{"compound": "alpha-Al2O3", "system": "Ta in an interstitial position, charge 0, spin 1/2, about C1 symmetry, nucleus: Al with 6 O at 1.83 to 2.05 Å, 2.96 Å from the atom with the most spin", "method": "DFT-HSE06", "e²qQ/h of ²⁷Al [MHz]": -5.62, "EFG asymmetry parameter η": 0.46, "local spin population from Voronoi analysis [electrons]": 0.005, "s-orbital spin population in the atom's PAW sphere [electrons]": 0.002, "d contribution to the site's PAW-sphere spin magnetisation [electrons]": 0.001}